DFT results

Calculations on Lu3SeS2 (P-3m1, #164) with r2SCAN yield a formation energy of -2.0 eV/atom.